{"formula": "Fe2As", "sg": "P4/nmm", "case": "Mn substituting for Fe (12-fold site), 1 in 16", "xc": "GGA-PBEsol", "substitution energy [eV]": 0.07}
{"formula": "trigonal MgZnO2", "sg": "P3m1", "case": "Ag substitutional on Zn (site 1 of 2), 1 of 8 replaced", "xc": "GGA-PBEsol", "substitution energy [eV]": 3.90}
{"formula": "trigonal Ta2ZnS4", "sg": "P-3m1", "case": "Ni substitutional on Zn, 1 of 4 replaced", "xc": "PBE+D3(BJ)", "substitution energy [eV]": -0.40}
{"formula": "tetragonal Ba2ZrSnO6", "sg": "P4/mmm", "case": "N substitutional on O (next to 1 Sn and 1 Zr), 1 of 24 replaced", "xc": "r²SCAN", "remark": "doubtful: it includes the strain energy of another functional's geometry", "substitution energy [eV]": 5.30}